## platinum dialuminide (space group #225), Cl bound to the Al vacancy, Cl next to 4 Pt and 6 Al
r2SCAN results
remark: not checked against measurements; the lowest interstitial has a host atom off its site, which may take a high barrier to reach; in the undisturbed crystal it would dissolve less, bind to vacancies much more strongly and perhaps move faster
binding energy of interstitial Cl to the vacancy (positive if they attract, without zero-point energy): 0.63 eV
binding energy of interstitial Cl to the vacancy (positive if they attract, with zero-point energy): 0.63 eV

## tantalum diboride (space group #191), Cl bound to the Ta vacancy, Cl next to 10 B and 2 Ta
RPBE on rescaled r²SCAN geometries results
remark: not checked against measurements; the real crystal is probably full of vacancies, unlike this ideal one; the small cell strains the interstitial, raising its energy
binding energy of interstitial Cl to the vacancy (positive if they attract, without zero-point energy): 4.33 eV
binding energy of interstitial Cl to the vacancy (positive if they attract, with zero-point energy from r2SCAN): 4.36 eV

## W2C (space group P-31m), Cl trapped at a vacancy of W, Cl next to 3 W and 5 C, host C displaced off the lattice sites
PBEsol on rescaled r²SCAN geometries results
remark: not checked against measurements
binding energy of interstitial Cl to the vacancy (positive if they attract, without zero-point energy): 4.01 eV
binding energy of interstitial Cl to the vacancy (positive if they attract, with zero-point energy from r2SCAN): 4.00 eV

## Nb4N3 (space group I4/mmm), Cl trapped at a vacancy of Nb, the lowest of the inequivalent Nb sites, Cl next to 5 Nb and 8 N
r2SCAN results
remark: not checked against measurements
binding energy of interstitial Cl to the vacancy (positive if they attract, without zero-point energy): 2.77 eV
binding energy of interstitial Cl to the vacancy (positive if they attract, with zero-point energy): 2.78 eV

## Ag (space group Fm-3m), Cl trapped at a vacancy, Cl next to 12 Ag
PBEsol on rescaled r²SCAN geometries results
remark: not checked against measurements
binding energy of interstitial Cl to the vacancy (positive if they attract, without zero-point energy): 3.19 eV
binding energy of interstitial Cl to the vacancy (positive if they attract, with zero-point energy from r2SCAN): 3.21 eV